First-principles data

tetragonal ErRh2B2C (I4/mmm) was studied in r²SCAN, where its C11 equals 296 GPa, its C12 equals 186 GPa, its C13 equals 172 GPa, its C33 equals 312 GPa, its C44 equals 22.4 GPa and its C66 equals 152 GPa. Within r²SCAN, monoclinic Y6SiAs2Se3 (C2/m) is found to have a C44 of 77.1 GPa, a C55 of 45.4 GPa, a C66 of 41.8 GPa, a C15 of 17.5 GPa, a C25 of -8.2 GPa and a C35 of -5.4 GPa. Within r2SCAN+rVV10, orthorhombic InAl4Te7 (Pmn21) is found to have a C44 of 5.9 GPa, a C55 of 13.4 GPa and a C66 of 11.5 GPa. monoclinic Ba3Ag2Te4 (C2/m) was studied in r2SCAN+rVV10, where its C44 equals 14.5 GPa, its C55 equals 20.9 GPa, its C66 equals 18.7 GPa, its C15 equals -2.4 GPa, its C25 equals 1.6 GPa and its C35 equals -4.4 GPa.